Calculated properties

r²SCAN run on ScYIr4 (space group F-43m) finished: intrinsic resistivity at 300 K = 87.5 μΩ-cm
r²SCAN run on Y4Ru3Pd (space group P4/mmm) finished: intrinsic resistivity at 300 K = 7.3 μΩ-cm
r²SCAN run on TaNbWRu (space group P4mm) finished: intrinsic resistivity at 300 K = 13.2 μΩ-cm
r²SCAN run on HfTiNbSn (space group P4mm) finished: intrinsic resistivity at 300 K = 35.1 μΩ-cm